First-principles data

compound; space group; system; functional; band gap (+) or band overlap (−) of the band structure used, in HSE06 with SOC [eV]
CdSb₂; #98; temperature: 600, bands: hse06, doping: 19; r²SCAN's bands fitted to HSE06's (with spin-orbit coupling); 0.34